Simulation summary

According to BLYP, CaLaIr3Rh (R-3m) has a N(E) within ~0.4 eV of EF of 0.801 states/eV per atom.
At the PBEsol level, Ni2 O6 Sr1 (P-31m) (with the lattice vectors of SrPt2O6) shows a compression modulus of 46 GPa.
At the r2SCAN level, Mg2SnSiN4 (I-4) shows a formation energy of -0.89 eV per atom.
At the PBEsol level, V4W (R-3m) (at 1.5 GPa) shows a computed energy gap of 0.00 eV.
According to PBEsol, kesterite Cu2ZnGeS4 (under uniaxial strain of -3% in the [110] direction, other dimensions fixed) has a median of the optical transition energies of 4.204 eV, an energy relative to the unstrained structure of 7.974 meV/atom and a σ (uniaxial, tension positive) of -4.549 GPa.
According to RS-DDH, H2 Hf1 Se1 (R3m) has a computed energy gap of 0.99 eV.
According to PET-OMat-S (machine-learned potential), hexagonal Gd2O3 (shear strain of +5.4% between the [11-20] and [1-100] directions) has an energy relative to the unstrained structure of 5.834 meV/atom and a σ_shear of 2.477 GPa.
At the HSE06 level, Mo1 Pb1 Se3 Te1 (Pm) (remark: doubtful: it includes the strain energy of another functional's geometry) shows a formation energy of -0.13 eV per atom.